First-principles data

| Crystal | Space group | Theory | Remark | net magnetization [μ_B/atom] |
|---|---|---|---|---|
| Sc2GaAlTe6 | P21/m | r2SCAN | - | 0.00 |
| KPt₂Hg₄ | P4/mmm | r2SCAN | - | 0.00 |
| Cd₂(SO₄)S | I4̄2d | HSE06 | - | 0.00 |
| La₇O₈Te₂ | I4/mmm | r²SCAN+D4 | - | 0.00 |
| BaCaEr6Co14Si14 | Pmma | r2SCAN | 4f moments left out | 0.00 |
| Ba₂SbBr | R3̄m | r2SCAN | - | 0.00 |
| Y₂AgSiAs | R3m | r2SCAN | - | 0.00 |
| Cu₄S₃ | R3̄m | r2SCAN | - | 0.00 |
| CaLaRu₂Ge₂ | Pmma | r2SCAN | - | 0.00 |
| AgAu3Sc4O8 | R-3m | r2SCAN | - | 0.00 |
| Rb₄P₂S₆ | P2₁/c | r²SCAN+rVV10 | - | 0.00 |
| U6Co | I4/mcm | r2SCAN | the magnetic order is undecided | 0.24 |
| BaLaAu3 | Cmcm | r2SCAN | - | 0.00 |
| AlTaWO₆ | Cmmm | r²SCAN+rVV10 | - | 0.00 |
| MgZn2Al6O12 | P-3m1 | r2SCAN | - | 0.00 |
| orthorhombic AIS | - | HSE06 | - | 0.00 |